Simulation summary

Crystal; Case; Theory; Remark; Result
OH-terminated α-cristobalite SiO2(101) with 4.9 OH nm⁻² as single silanols; reaction O-H* + BF3 → O-BF2* + HF (first ligand exchange), in-plane supercell area of 1.63 nm²; transition-state theory on RPBE//r2SCAN+rVV10; r2SCAN+rVV10 missed its lab check on barriers; "log10 of the reaction rate per free site (s⁻¹) from the gas phase at 1 Torr and 100 °C -9.6; log10 of the reaction rate per free site (s⁻¹) from the gas phase at 1 Torr and 200 °C -7.5; log10 of the reaction rate per free site (s⁻¹) from the gas phase at 1 Torr and 300 °C -6.1; log10 of the reaction rate per free site (s⁻¹) from the gas phase at 1 Torr and 400 °C -5.1"
mono-H-terminated Ge(111), one H per top-layer Ge; etch step (*Ge)GeH2F + H(g) → *Ge• + GeH3F(g) (H• breaking the last Ge-Ge back bond), surface area of 1.25 nm² per cell; transition-state theory on HSE06-D3(BJ)//r2SCAN+rVV10; "this method missed its lab check on barriers; semilocal DFT tends to lower or remove radicals' barriers"; "log10 of the reaction rate per free site (s⁻¹) from the gas at 1 Torr and 25 °C 1.9; log10 of the reaction rate per free site (s⁻¹) from the gas at 1 Torr and 250 °C 3.4; log10 of the reaction rate per free site (s⁻¹) from the gas at 1 Torr and 600 °C 4.1"